First-principles data

| Crystal | Symmetry | Case | Theory | Mean electron effective mass [m_e] | measured |
|---|---|---|---|---|---|
| PbSnO2 | P4mm | +1.5% uniaxial strain along [110] | DFT-LDA | 0.24 | - |
| SiSnGe2O8 | Cmmm | - | GGA-PBEsol | 0.25 | - |
| rock-salt silver chloride | Fm3̄m | +2.4% (111) biaxial strain, out-of-plane dimension fixed | PBE+D3(BJ) | 0.27 | unstrained AgCl (Fm-3m): electron mass = 0.43 m_e |
| In₂GaSe₃ | C2/m | - | r²SCAN | 0.20 | - |
| ordered Ge₂.₅Si₀.₅N₄ | F4̄3m | +4.5% axial strain along [111] at fixed cross-section | PBE+D3(BJ) | 0.34 | - |
| KInF4 | I-4m2 | - | GGA-PBE | 0.74 | - |
| GaAlO₃ | R32 | -3.6% (112̄0) biaxial strain, out-of-plane dimension fixed | GGA-PBEsol | 0.36 | - |
| 1T-hafnium diselenide | - | +0.5% (0001) biaxial strain | vdW-DF2 | 0.61 | - |